## MnFe2Pt (Pmm2, orthorhombic)
PBE results
formation energy from the elements: -0.05 eV atom⁻¹

## HfSi5C6 (P3m1, trigonal)
r2SCAN results
formation energy from the elements: -0.25 eV atom⁻¹

## Zr2TiN3 (C2/m, monoclinic), ordered C2/m structure with 44% unlike-atom pairs
PBE results
formation energy from the elements: -1.70 eV atom⁻¹

## GaVGe2 (R3m, rhombohedral)
LDA results
remark: doubtful: it includes the strain energy of another functional's geometry
formation energy from the elements: 0.17 eV atom⁻¹

## SbBP2 (P3m1, trigonal)
PBE results
formation energy from the elements: 0.21 eV atom⁻¹

## NaBSe2 (Amm2, orthorhombic)
MACE-MPA-0 (machine-learned potential) results
formation energy from the elements: -0.46 eV atom⁻¹

## ordered Cd0.5Zn0.5F2 (Cmmm, orthorhombic)
LDA results
formation energy from the elements: -2.39 eV atom⁻¹

## AuAg2In (Fm-3m, cubic)
SCAN results
remark: doubtful: it includes the strain energy of another functional's geometry
formation energy from the elements: -0.06 eV atom⁻¹